Within PBEsol+SOC, PdZrF<sub>6</sub> [R-3, #148] is found to have a DOS within ~0.2 eV of E<sub>F</sub> of 1.037 states/eV per atom.
Within HSEsol, Ti<sub>2</sub>WAl<sub>2</sub> [C2/m, #12] ((001) plane strained biaxially by +2.4%, remaining dimensions unchanged) is found to have a DOS within ~0.2 eV of E<sub>F</sub> of 0.450 states/eV per atom, an E(ε) − E(0) of 18.82 meV/atom and an average in-plane stress (tensile positive) of 7.597 GPa.
Within r²SCAN, ordered GaAs<sub>0.4</sub>Sb<sub>0.6</sub> [R3m, #160] ((0001)-plane biaxial strain: +1.5%) is found to have a cell length a of 4.275 Å, a lattice constant c of 51.25 Å, a theoretical density of 5.305 g/cm3, a mean distance to the closest neighbouring atom of 2.551 Å, a shortest center-to-vertex distance in the Sb coordination polyhedron of 2.630 Å and a first-shell Sb bond distance (max.) of 2.659 Å.
LiAgAl<sub>2</sub>Se<sub>4</sub> [I-42m, #121] was studied in TASK (remark: doubtful), where its direction-averaged hole mass m<sub>h</sub> (harmonic mean) equals 1.095 m0.
Within PET-OMat-S (machine-learned potential), Ag<sub>2</sub>BiGaSe<sub>4</sub> [C2/m, #12] is found to have an average volume per atom of 23 A^3/atom.
Hg2Zn3Te5 [I-4m2] (+3% biaxial strain in the (001) plane) was studied in r²SCAN, where its cell length a equals 4.570 Å, its lattice constant c equals 30.55 Å, its theoretical density equals 6.431 g/cm3, its mean distance to the closest neighbouring atom equals 2.733 Å, its shortest center-to-vertex distance in the Te coordination polyhedron equals 2.686 Å and its first-shell Te bond distance (max.) equals 2.841 Å.
Ni2Ag6In [Immm] was studied in PBEsol, where its Debye temperature from elastic wave velocities equals 258.5 K.
C<sub>11</sub>H<sub>7</sub>N [P2<sub>1</sub>, #4] (under 3 GPa) was studied in N12-SX, where its calculated E<sub>g</sub> (direct) equals 3.333 eV.